Simulation summary

| Crystal | Case | Functional | Remark | Result |
|---|---|---|---|---|
| gaseous AlH2(nBu)⁻ | doublet, anion of: butyldihydridoaluminium | ωB97X-D3(BJ) | - | Hirshfeld charge on Al -0.11 e; Hirshfeld net atomic charge of each hydrogen atom bonded only to the central aluminum atom -0.25 e; Hirshfeld charge on the butyl ligand -0.40 e; spin population (Hirshfeld) of the aluminum atom 0.81; Hirshfeld atomic spin population of each lone hydrogen atom on the central aluminum 0.04; Hirshfeld spin population on the butyl ligand 0.10 |
| gaseous Al(NEt2)⁺ | doublet, cation of: (diethylamido)aluminium | ωB97X-D3(BJ) | - | Hirshfeld charge on Al 0.72 e; sum of Hirshfeld atomic charges over the diethylamido ligand 0.28 e; spin population (Hirshfeld) of the aluminum atom 0.81; spin population on the NEt₂ group from Hirshfeld partitioning 0.19 |
| gaseous AlCl(AsH3)⁺ | doublet, cation of: (arsine)chloroaluminium | ωB97X-D3(BJ) | - | Hirshfeld charge on Al 0.58 e; Hirshfeld charge on Cl -0.11 e; Hirshfeld charge on the arsine ligand 0.53 e; spin population (Hirshfeld) of the aluminum atom 0.76; spin population (Hirshfeld) of the chlorine atom 0.09; Hirshfeld spin population on the arsine ligand 0.15 |
| gaseous AlCl2(OiPr)⁺ | doublet, cation of: dichloro(isopropoxo)aluminium | ωB97X-D3(BJ) | - | Hirshfeld charge on Al 0.67 e; Hirshfeld net atomic charge on each chlorine -0.09 e; Hirshfeld charge of the isopropoxy group 0.53 e; spin population (Hirshfeld) of the aluminum atom 0.02; Hirshfeld spin density on each chlorine atom 0.01; isopropoxide Hirshfeld spin population 0.96 |
| gaseous AlMe(OAc)⁺ | singlet, cation of: (acetato)(methyl)aluminium | ωB97X-D3(BJ) | - | Hirshfeld charge on Al 0.92 e; Hirshfeld charge of the methyl ligand 0.01 e; Hirshfeld charge on the acetato ligand 0.07 e |
| gaseous AlMe2(NMe2)⁻ | doublet, anion of: (dimethylamido)dimethylaluminium | ωB97X-D3(BJ) | the ion is at best metastable | Hirshfeld charge on Al 0.08 e; stockholder (Hirshfeld) charge on each methyl ligand -0.34 e; Hirshfeld partial charge of the N(CH3)2 ligand -0.40 e; spin population (Hirshfeld) of the aluminum atom 0.72; unpaired spin population on each methyl ligand from Hirshfeld analysis 0.09; spin population (Hirshfeld) on N(CH3)2 0.10 |
| gaseous AlHPh⁺ | singlet, cation of: hydrido(phenyl)aluminium | ωB97X-D3(BJ) | - | Hirshfeld charge on Al 0.94 e; charge from Hirshfeld population analysis on the lone H bound to the central Al -0.06 e; Hirshfeld charge on the phenyl ligand 0.12 e |
| gaseous AlH2(NHtBu) | name: (tert-butylamido)dihydridoaluminium | ωB97X-D3(BJ) | - | Hirshfeld charge on Al 0.48 e; Hirshfeld net atomic charge of each hydrogen atom bonded only to the central aluminum atom -0.17 e; Hirshfeld charge on the tert-butylamido ligand -0.15 e |
| gaseous AlMe(NHMe)⁺ | singlet, cation of: methyl(methylamido)aluminium | ωB97X-D3(BJ) | - | Hirshfeld charge on Al 0.96 e; Hirshfeld charge of the methyl ligand 0.04 e; Hirshfeld charge on the methylamido ligand 0.01 e |
| gaseous AlMe2(NH2)⁻ | doublet, anion of: amidodimethylaluminium | ωB97X-D3(BJ) | more diffuse functions might bind the anion more; the ion is at best metastable | Hirshfeld charge on Al 0.03 e; stockholder (Hirshfeld) charge on each methyl ligand -0.35 e; Hirshfeld partial charge on the amido ligand -0.33 e; spin population (Hirshfeld) of the aluminum atom 0.73; unpaired spin population on each methyl ligand from Hirshfeld analysis 0.1; Hirshfeld spin on NH2 0.08 |
| gaseous AlH2(SH)⁻ | doublet, anion of: dihydrido(sulfanyl)aluminium | ωB97X-D3(BJ) | - | Hirshfeld charge on Al -0.14 e; Hirshfeld net atomic charge of each hydrogen atom bonded only to the central aluminum atom -0.24 e; Hirshfeld charge on the SH ligand -0.39 e; spin population (Hirshfeld) of the aluminum atom 0.81; Hirshfeld atomic spin population of each lone hydrogen atom on the central aluminum 0.06; Hirshfeld spin population on the sulfanyl ligand 0.09 |
| gaseous AlMe(OH)2 | name: dihydroxo(methyl)aluminium | ωB97X-D3(BJ) | - | Hirshfeld charge on Al 0.66 e; Hirshfeld charge of the methyl ligand -0.16 e; Hirshfeld charge on each OH ligand -0.24 e |